Calculated properties

Ba-Pd-Sn compound BaPdSn (P21/c, No. 14) | DFT-r2SCAN | spectral width of the indefinite-permittivity range: 0.00 eV | mean interband ε″ (800–2500 nm): 29
indium selenide (In3Se) (R-3m, No. 166) | r2SCAN+rVV10 | spectral width of the indefinite-permittivity range: 0.00 eV | mean interband ε″ (800–2500 nm): 32
Ca-La-Rh compound Ca2La3Rh2 (C2/m, No. 12) | DFT-r2SCAN | spectral width of the indefinite-permittivity range: 0.00 eV | mean interband ε″ (800–2500 nm): 36
Gd-Co-Ni compound Gd3CoNi (C2/m, No. 12) | DFT-r2SCAN | spectral width of the indefinite-permittivity range: 0.00 eV | mean interband ε″ (800–2500 nm): 35
Rh-Zn-Ga compound Rh3Zn3Ga (Cmmm, No. 65) | DFT-r2SCAN | spectral width of the indefinite-permittivity range: 0.00 eV | mean interband ε″ (800–2500 nm): 18
Mg-Pd-In compound Mg2Pd3In (P-3m1, No. 164) | DFT-r2SCAN | spectral width of the indefinite-permittivity range: 0.00 eV | mean interband ε″ (800–2500 nm): 10
Pt-Cu-Zn compound PtCuZn6 (R-3m, No. 166) | DFT-r2SCAN | spectral width of the indefinite-permittivity range: 0.00 eV | mean interband ε″ (800–2500 nm): 19
yttrium copper silicide (YCu4Si3) (P4/mmm, No. 123) | DFT-r2SCAN | spectral width of the indefinite-permittivity range: 0.00 eV | mean interband ε″ (800–2500 nm): 21
Sc-Au-In compound ScAu2In (P4/mmm, No. 123) | DFT-r2SCAN | spectral width of the indefinite-permittivity range: 0.00 eV | mean interband ε″ (800–2500 nm): 44
terbium palladium germanide (TbPd2Ge2) (I4/mmm, No. 139) | DFT-r2SCAN | spectral width of the indefinite-permittivity range: 0.00 eV | mean interband ε″ (800–2500 nm): 25
LaSc2Zr (P4/mmm) | DFT-r2SCAN | spectral width of the indefinite-permittivity range: 0.00 eV | mean interband ε″ (800–2500 nm): 43
Ni-Rh-Cu-Ga compound NiRh4CuGa2 (P4/mmm, No. 123) | DFT-r2SCAN | spectral width of the indefinite-permittivity range: 0.00 eV | mean interband ε″ (800–2500 nm): 36
Mg5Ag4Zn (P4/mmm) | DFT-r2SCAN | spectral width of the indefinite-permittivity range: 0.00 eV | mean interband ε″ (800–2500 nm): 25
nickel antimonide (Ni2Sb3) (R-3c, No. 167) | DFT-r2SCAN | spectral width of the indefinite-permittivity range: 0.00 eV | mean interband ε″ (800–2500 nm): 55
LaNiRhGaAs (P4/nmm, No. 129) | DFT-r2SCAN | spectral width of the indefinite-permittivity range: 0.00 eV | mean interband ε″ (800–2500 nm): 27
CaYAu3 (Cmcm) | DFT-r2SCAN | spectral width of the indefinite-permittivity range: 0.00 eV | mean interband ε″ (800–2500 nm): 34